Computed values

Crystal; Symmetry; System; Method; Result
Fe3Co3Ni4; P4mm; +2% uniaxial strain along [001], other dimensions held; MEAM (force field); "energy relative to the unstrained cell 4.158 meV/atom; uniaxial stress, positive in tension 5.782 GPa"
InAlAsP; Pmm2; +2% [100] uniaxial strain; DFT-PBEsol; "energy relative to the unstrained cell 2.816 meV/atom; uniaxial stress, positive in tension 1.829 GPa"
GaAl6As5Sb2; R3m; +0.8% biaxial strain in the (0001) plane; PET-OMat-S (machine-learned potential); "energy relative to the unstrained cell 1.226 meV/atom; mean in-plane stress, positive in tension 0.972 GPa"
BaSrHfSnO6; F-43m; +1.5% [110] uniaxial strain; DFT-PBEsol; "energy relative to the unstrained cell 2.155 meV/atom; uniaxial stress, positive in tension 3.501 GPa"
octalithium plumbate; R-3; -0.8% [0001] uniaxial strain; WC; "energy relative to the unstrained cell 0.281 meV/atom; uniaxial stress, positive in tension -1.131 GPa"
CsGeI3; R3m; +1% biaxial strain in the (11-20) plane; MACE-MPA-0 (machine-learned potential); "energy relative to the unstrained cell 0.556 meV/atom; mean in-plane stress, positive in tension 0.189 GPa"
HfZrO4; P21/m; +1.12% shear strain between [001] and [010]; DFT-PBE; "energy relative to the unstrained cell 0.255 meV/atom; shear stress 0.643 GPa"
Cd2Zn3S4Se; R3m; ε_biax = -2.4% in the (0001) plane; PET-OMat-S (machine-learned potential); "energy relative to the unstrained cell 9.071 meV/atom; mean in-plane stress, positive in tension -2.701 GPa"
GST124; -; 2D form, +1% in-plane biaxial strain; rSCAN; "energy relative to the unstrained cell 1.497 meV/atom; mean in-plane stress, positive in tension 1.153 N/m"
In2BrI; Cm; -1% biaxial strain in the (001) plane; PET-OMAD-S (machine-learned potential); "energy relative to the unstrained cell 0.601 meV/atom; mean in-plane stress, positive in tension -0.286 GPa"
germanium(IV) sulfide; I-42d; +3% [110] uniaxial strain; PET-OMat-S (machine-learned potential); "energy relative to the unstrained cell 1.210 meV/atom; uniaxial stress, positive in tension 0.504 GPa"
In5GaSe5S; P3m1; +1.5% [1-100] uniaxial strain; SevenNet-l3i5+D3(BJ) (machine-learned potential); "energy relative to the unstrained cell 0.945 meV/atom; uniaxial stress, positive in tension 0.725 GPa"